{"compound": "α-molybdenum diboride", "method": "PBEsol+DMFT", "largest lasting moment of a d shell in the paramagnet [μB]": 0.158, "largest instantaneous moment of a d shell [μB]": 1.745}
{"compound": "monoclinic MnCaF₅", "space_group": "C2/c", "method": "PBEsol+DMFT", "remark": "not the ground state", "largest lasting moment of a d shell in the paramagnet [μB]": 3.918, "largest instantaneous moment of a d shell [μB]": 3.965}
{"compound": "rhombohedral Al₆Pt₂W₃Nb", "space_group": "R3m", "method": "PBEsol+DMFT", "largest lasting moment of a d shell in the paramagnet [μB]": 0.070, "largest instantaneous moment of a d shell [μB]": 1.731, "mass enhancement of the quasiparticles": 1.018}
{"compound": "Heusler AlCo₂Ti", "method": "PBEsol+DMFT", "largest lasting moment of a d shell in the paramagnet [μB]": 0.358, "largest instantaneous moment of a d shell [μB]": 1.582}
{"compound": "trigonal Pt₂Ti₂Se₅Te₃", "space_group": "P3m1", "system": "neutral Se vacancy (site 4 of 5), 36-atom cell", "method": "PBEsol+DMFT", "largest lasting moment of a d shell in the paramagnet [μB]": 0.221, "largest instantaneous moment of a d shell [μB]": 1.499}
{"compound": "monoclinic CoRhMg₂Sb₂", "space_group": "C2/c", "system": "Ir-for-Rh substitution, 1 in 4", "method": "PBEsol+DMFT", "largest lasting moment of a d shell in the paramagnet [μB]": 0.609, "largest instantaneous moment of a d shell [μB]": 1.424}
{"compound": "orthorhombic SnNiCuAg", "space_group": "Ama2", "system": "Au-for-Cu substitution, 1 in 8", "method": "PBEsol+DMFT", "largest lasting moment of a d shell in the paramagnet [μB]": 0.082, "largest instantaneous moment of a d shell [μB]": 0.947}
{"compound": "NiTiGe", "system": "(110) film, about 8 Å thick (on the ordered crystal's own axes)", "method": "PBEsol+DMFT", "largest lasting moment of a d shell in the paramagnet [μB]": 0.210, "largest instantaneous moment of a d shell [μB]": 1.627}
{"compound": "epsilon-triiron carbide", "system": "neutral B at an interstitial site, 24-atom cell", "method": "PBEsol+DMFT", "largest lasting moment of a d shell in the paramagnet [μB]": 1.501, "largest instantaneous moment of a d shell [μB]": 2.231}
{"compound": "wurtzite ZnSe", "space_group": "P63mc", "system": "Pd substituting for Zn, 1 in 18", "method": "PBEsol+DMFT", "largest lasting moment of a d shell in the paramagnet [μB]": 0.644, "largest instantaneous moment of a d shell [μB]": 0.988}
{"compound": "L12 Ni₃Ge", "space_group": "Pm3̄m", "method": "PBEsol+DMFT", "largest lasting moment of a d shell in the paramagnet [μB]": 0.079, "largest instantaneous moment of a d shell [μB]": 1.004}
{"compound": "TiIrPdCu", "space_group": "F-43m", "method": "PBEsol+DMFT", "largest lasting moment of a d shell in the paramagnet [μB]": 0.085, "largest instantaneous moment of a d shell [μB]": 1.550, "mass enhancement of the quasiparticles": 1.075}
{"compound": "orthorhombic VZnO₃", "space_group": "Cmcm", "method": "PBEsol+DMFT", "largest lasting moment of a d shell in the paramagnet [μB]": 1.012, "largest instantaneous moment of a d shell [μB]": 1.590}
{"compound": "tetragonal MnCuTlSe₂", "space_group": "I4̄m2", "method": "PBEsol+DMFT", "remark": "not the ground state", "largest lasting moment of a d shell in the paramagnet [μB]": 4.695, "largest instantaneous moment of a d shell [μB]": 4.729}
{"compound": "MnPt2Zn8", "space_group": "Immm", "system": "(010) surface, 7.0 Å film", "method": "PBEsol+DMFT", "remark": "not the ground state", "largest lasting moment of a d shell in the paramagnet [μB]": 3.448, "largest instantaneous moment of a d shell [μB]": 3.576}
{"compound": "cubic Cu₂Ti₄O", "space_group": "Fd3̄m", "system": "Cr-for-Ti substitution (6-fold site), 1 in 16", "method": "PBEsol+DMFT", "largest lasting moment of a d shell in the paramagnet [μB]": 2.068, "largest instantaneous moment of a d shell [μB]": 2.955}